Crystal  Space group  Case  Method  Result
Fe₈Pt  No. 139  -  r2SCAN  density of states within about 0.4 eV of the Fermi level 0.543 states/eV per atom; spin polarisation near the Fermi level -54.46 %; largest spin moment on one atom 2.917 μB
W₂Mo₅  No. 139  neutral Mo monovacancy (VMo) (next to 8 W), 35 atoms/cell  PBEsol  density of states within about 0.4 eV of the Fermi level 0.601 states/eV per atom
InCoSb  No. 216  neutral In self-interstitial (Inᵢ), 24 atoms/cell  r2SCAN  density of states within about 0.4 eV of the Fermi level 0.437 states/eV per atom
Pt₂Pd₇  No. 162  neutral Pd monovacancy (VPd) (next to 10 Pd and 2 Pt), 27 atoms/cell  r2SCAN  density of states within about 0.4 eV of the Fermi level 1.561 states/eV per atom